formula	symmetry	case	method	computed bandgap [eV]
antiperovskite Sc3InN	Pm-3m	at 3 GPa	HSEsol	0.0
BeCd6Te7	R3	on the lattice of BeHg6Te7	HSEsol	1.7